Formula	Symmetry	System	Method	Remark	Result
magnesium platinum telluride (MgPtTe)	No. 216	neutral Mg<sub>Pt</sub> defect, 24-atom cell, from the pure elements	GGA-PBEsol	-	defect formation energy 2.3 eV
tin mercury selenide (SnHgSe<sub>2</sub>)	No. 160	-	r2SCAN+D3(BJ)	doubtful	electron effective mass 0.72 mₑ
TiSn<sub>4</sub>S<sub>5</sub>Se<sub>5</sub>	-	neutral V<sub>Se</sub> defect (site 1 of 5) in a sheet, 30-atom cell	DFT-LDA	-	E<sub>vac</sub> − E<sub>VBM</sub> 5.8 eV
In<sub>6</sub>NP<sub>5</sub>	No. 25	Ge<sub>In</sub> defect (site 4 of 4), 1 in 12	SevenNet-0 (machine-learned potential)	-	substitutional energy 0.3 eV
intermetallic CrCo<sub>3</sub>	No. 123	Zn<sub>Co</sub> defect (next to 8 Co and 4 Cr), 1 in 24	r²SCAN	doubtful	cell parameter a 2.512 angstrom; lattice parameter c 7.232 angstrom; average nearest-neighbor distance at the 12-coordinate dopant site 2.579 angstrom; per-atom volume change ΔV/V<sub>0</sub> 4.422 %
Sn<sub>5</sub>Se<sub>5</sub>S	No. 12	-	HSE	-	density of states N(E) averaged over approximately E<sub>F</sub> ± 0.4 eV 0.336 states/eV per atom
tantalum iron boride (TaFeB<sub>4</sub>)	No. 191	(11-20)-oriented surface, 4.6 Å film	GGA-PBEsol	-	E<sub>vac</sub> − E<sub>F</sub> 5.0 eV
nickel boride (Ni<sub>3</sub>B)	No. 63	Zn<sub>Ni</sub> defect (14-fold site), 1 in 18	DFT-LDA	-	density of states N(E) averaged over approximately E<sub>F</sub> ± 0.4 eV 0.765 states/eV per atom
intermetallic Pt<sub>7</sub>Cu	No. 225	Co<sub>Cu</sub> defect, 1 in 4	AM05	doubtful: it includes the strain energy of another functional's geometry	substitutional energy 0.4 eV
intermetallic AuIn<sub>2</sub>SnBi	No. 156	-	HSE	-	calculated band gap E<sub>g</sub> 0.0 eV
Mg3ZnO4	Cm	(010) surface, 8.2 Å film	MS-PBEl	doubtful: it includes the strain energy of another functional's geometry	surface energy per unit area 1.3 J m⁻²
Rb<sub>2</sub>K<sub>2</sub>LiAgAs<sub>2</sub>	No. 2	-	GGA-PBEsol	-	calculated band gap E<sub>g</sub> 1.0 eV